First-principles data

Task: estimate the SOGGA result for ordered Zr₀.₂₅Hf₀.₇₅C in Cmmm (with the lattice vectors of ZrTa₃C₄).
Answer: density of states within about 0.2 eV of the Fermi energy 0.138 states/eV per atom